Q: What does PBEsol give for AlGa2BN4 (space group Amm2, no. 38)?
A: The D_calc is 5.002 g cm⁻³, the nearest-neighbor distance averaged over all atoms is 1.742 Å, the lattice parameter a is 3.020 Å, the b-axis lattice constant is 6.004 Å, the c-axis length is 8.543 Å and the mean B–neighbor distance (4 nearest neighbors) is 1.689 Å.

Q: What does PBE give for Al6As5P (space group P31m, no. 157)?
A: The D_calc is 3.410 g cm⁻³, the nearest-neighbor distance averaged over all atoms is 2.442 Å, the lattice parameter a is 6.954 Å, the c-axis length is 6.597 Å, the mean P–neighbor distance (4 nearest neighbors) is 2.399 Å and the mean As–neighbor distance (4 nearest neighbors) is 2.477 Å.

Measurements on HfSiO4 (I41/amd) find a density of 6.976 g/cm³ (hafnon, zircon type, from X-ray cell).
Task: estimate the r2SCAN result for zircon-type HfSiO4 (remark: doubtful).
Answer: D_calc 6.947 g cm⁻³

Q: What does PBEsol give for YScV2Si4S4 (space group I4mm, no. 107)?
A: The D_calc is 4.225 g cm⁻³, the nearest-neighbor distance averaged over all atoms is 2.523 Å, the lattice parameter a is 4.892 Å, the c-axis length is 15.65 Å, the mean Sc–neighbor distance (9 nearest neighbors) is 2.771 Å and the mean Y–neighbor distance (9 nearest neighbors) is 2.780 Å.

Q: What does PBE give for Ba6Sr6Pb4S3O (space group Fmm2, no. 42)?
A: The D_calc is 4.944 g cm⁻³, the nearest-neighbor distance averaged over all atoms is 3.042 Å, the lattice parameter a is 11.47 Å, the b-axis lattice constant is 11.69 Å, the c-axis length is 22.95 Å and the mean O–neighbor distance (6 nearest neighbors) is 2.732 Å.

Task: estimate the PBEsol result for ordered Mg0.25Zn0.75SiO3 (space group C2, no. 5).
Answer: D_calc 3.946 g cm⁻³, nearest-neighbor distance averaged over all atoms 1.701 Å, lattice parameter a 9.731 Å, b-axis lattice constant 9.163 Å, c-axis length 5.308 Å and interaxial angle β in the conventional cell 111.1 deg

Q: What does PBEsol give for the indium gallium oxide InGaO3 (space group R3c, no. 161)?
A: The D_calc is 6.981 g cm⁻³, the nearest-neighbor distance averaged over all atoms is 1.979 Å, the lattice parameter a is 5.268 Å, the c-axis length is 13.81 Å and the mean Ga–neighbor distance (6 nearest neighbors) is 2.025 Å.

Task: estimate the r2SCAN result for ordered Na0.5Li0.5TaO3 (space group R32, no. 155).
Answer: D_calc 7.183 g cm⁻³, nearest-neighbor distance averaged over all atoms 2.020 Å, mean Li–neighbor distance (3 nearest neighbors) 2.096 Å and mean Na–neighbor distance (3 nearest neighbors) 2.252 Å

Q: What does PBEsol give for the hafnium zirconium tungsten nitride HfZr2W3N6 (space group P-6, no. 174)?
A: The D_calc is 11.91 g cm⁻³, the nearest-neighbor distance averaged over all atoms is 2.058 Å, the lattice parameter a is 5.240 Å, the c-axis length is 5.841 Å, the mean Hf–neighbor distance (6 nearest neighbors) is 2.233 Å and the mean Zr–neighbor distance (6 nearest neighbors) is 2.196 Å.

Task: estimate the PBEsol result for ordered Hf1.5Zr1.5N4 (space group R-3m, no. 166).
Answer: D_calc 8.301 g cm⁻³, nearest-neighbor distance averaged over all atoms 2.115 Å, lattice parameter a 6.379 Å, c-axis length 15.69 Å, mean Hf–neighbor distance (4 nearest neighbors) 2.179 Å and mean Zr–neighbor distance (4 nearest neighbors) 2.125 Å

Task: estimate the PBEsol result for ordered Zn0.5Cd0.5As2 (space group F222, no. 22).
Answer: D_calc 5.844 g cm⁻³, nearest-neighbor distance averaged over all atoms 2.496 Å, mean Cd–neighbor distance (4 nearest neighbors) 2.698 Å and mean Zn–neighbor distance (4 nearest neighbors) 2.513 Å

Q: What does PBEsol give for LiAgTaNbO6 (space group R3, no. 146)?
A: The D_calc is 7.026 g cm⁻³, the nearest-neighbor distance averaged over all atoms is 1.974 Å, the lattice parameter a is 5.348 Å, the c-axis length is 13.87 Å, the mean Li–neighbor distance (6 nearest neighbors) is 2.204 Å and the mean Ag–neighbor distance (6 nearest neighbors) is 2.512 Å.

Task: estimate the PBE result for Sb3As5 (space group R3m, no. 160).
Answer: D_calc 5.906 g cm⁻³, nearest-neighbor distance averaged over all atoms 2.652 Å, lattice parameter a 8.067 Å, c-axis length 11.07 Å, mean Sb–neighbor distance (3 nearest neighbors) 2.754 Å and mean As–neighbor distance (3 nearest neighbors) 2.680 Å

Q: What does PBEsol give for ZnCdSi2O6 (space group Cm)?
A: The D_calc is 5.709 g cm⁻³, the nearest-neighbor distance averaged over all atoms is 1.825 Å, the lattice parameter a is 11.52 Å, the b-axis lattice constant is 2.831 Å, the c-axis length is 5.967 Å and the interaxial angle β in the conventional cell is 99.45 deg.

Task: estimate the PBEsol result for the Sr-Li-Al-Sn compound Sr4Li4Al3Sn (space group P3m1, no. 156).
Answer: D_calc 2.902 g cm⁻³, nearest-neighbor distance averaged over all atoms 3.061 Å, lattice parameter a 5.059 Å, c-axis length 14.92 Å, mean Sn–neighbor distance (3 nearest neighbors) 2.926 Å and mean Al–neighbor distance (3 nearest neighbors) 2.906 Å

Q: What does PBEsol give for ordered Mo2.5W0.5Re (space group P-4m2, no. 115)?
A: The D_calc is 14.00 g cm⁻³, the nearest-neighbor distance averaged over all atoms is 2.557 Å, the lattice parameter a is 4.963 Å, the c-axis length is 4.989 Å, the mean W–neighbor distance (14 nearest neighbors) is 2.887 Å and the mean Mo–neighbor distance (14 nearest neighbors) is 2.889 Å.